crystal	space group	functional	remark	enthalpy of formation [eV atom⁻¹]
Ti2NbWC3	Cm, #8	PBEsol	-	-0.70
HfNb6C2N5	Imm2	LDA	doubtful: it includes the strain energy of another functional's geometry	-1.45
Zr2TiCo2Si3	Cmc21, #36	optPBE-vdW	doubtful: it includes the strain energy of another functional's geometry	-0.77
BeCdSnSiP4	I-4, #82	HSE06	-	-0.21
Au2In2Sn	P-3m1, #164	PBEsol	-	-0.16
MgCoO2	P4/mmm, #123	r2SCAN	not the ground state	-2.03
PrTeCl	P4/nmm, #129	r2SCAN	-	-2.29
Ir4BSi	C2/m, #12	PBEsol	-	-0.19
SnAu2GeP4	I-42m, #121	HSE06	doubtful: it includes the strain energy of another functional's geometry	0.04
CsAsO2	P3121	HSE06	-	-1.41
In4AlP4As	R3m	PET-OMAD-S+D3(BJ) (machine-learned potential)	-	-0.20
CuCo2GaTe4	I-42m	MACE-MPA-0 (machine-learned potential)	not the ground state	-0.06
S2I	C2/m	PET-OMat-S+D3(BJ) (machine-learned potential)	-	-0.03
Ga5AlSb3As3	P3m1	r2SCAN	-	-0.31
TaMoCo5Pt	P4/mmm, #123	LDA	doubtful: it includes the strain energy of another functional's geometry	-0.25
MgCuZn2Se4	I-42m	AM05	doubtful: it includes the strain energy of another functional's geometry	-0.59
Sr2MgHg3	Cm	r2SCAN	-	-0.47
TiFeGe	P63/mmc	MACE-MPA-0 (machine-learned potential)	-	-0.43
HfSn3Se8	P-3m1, #164	rev-vdW-DF2	-	-0.55
MgCd3TeSe3	Cm, #8	PBEsol	-	-0.65
Cs6OSe2	P-3m1, #164	LDA	doubtful: it includes the strain energy of another functional's geometry	-1.16
Li2TlGaSe2Te2	P1, #1	r2SCAN	doubtful: it includes the strain energy of another functional's geometry	-0.74
NbWRu2Rh2	Imm2, #44	HSE06	-	0.10
MgTaRuCu	F-43m, #216	HSE06	-	-0.12
SbGaF6	R-3, #148	HSE06	doubtful: it includes the strain energy of another functional's geometry	-2.51
Ag2Al2S3Te	C2, #5	PET-OMat-S (machine-learned potential)	-	-0.65
W3Pt	Pm-3n, #223	MACE-MPA-0 (machine-learned potential)	-	-0.05
CaIn2SnO6	R-3	HSE06	doubtful: it includes the strain energy of another functional's geometry	-1.96
CaGeAs2	I-42d, #122	OFR2	-	-0.52
Sn4H8N2S2	C2/c, #15	r²SCAN+rVV10	-	0.20
Sn3Ge2Si3	P3m1	r2SCAN	-	0.18
C10H4F2O2Te	Pnma	r²SCAN+D3(BJ)	-	-0.25